Formula; Space group; Case; Functional; Result; measured
FeCuCdAl; P4mm; under 8 GPa; DFT-PBE; "unit-cell edge length a 2.828 Å; c 6.867 Å; ρ 7.826 g cm⁻³; average nearest-neighbor distance 2.573 Å; average nearest-neighbor distance at the 12-coordinate Cd site 2.788 Å"; -
CoPdNi; P3m1; -; DFT-PBE; "unit-cell edge length a 2.632 Å; c 6.295 Å; ρ 9.849 g cm⁻³; average nearest-neighbor distance 2.508 Å; shortest Ni–X distance (X in the first shell) 2.446 Å; longest Ni–neighbour distance in the first coordination sphere 2.674 Å"; -
NaCl-type ZrAs; -; -; DFT-PBEsol; "unit-cell edge length a 5.406 Å; ρ 6.984 g cm⁻³; average nearest-neighbor distance 2.703 Å"; a = 5.434 Å (B1)
NaNbO3; Pna21; -1.5% biaxial strain in the (001) plane; DFT (LDA); "unit-cell edge length a 5.356 Å; cell length b 5.280 Å; ρ 4.897 g cm⁻³"; unstrained NaNbO3 (perovskite type): density = 4.556 g/cm³ (X-ray cell volume)